Ti2AlN (P6_3/mmc), iron at the titanium position / optB86b-vdW on r2SCAN geometries / Fe site moment, m(Fe) 2.05 μB
Ni2Al3 (P-3m1), vacancy-mediated migration of iron, on Ni's site, paired with a vacancy of Ni / optB86b-vdW on r2SCAN geometries / Fe magnetic moment in the lowest-energy configuration 0 μB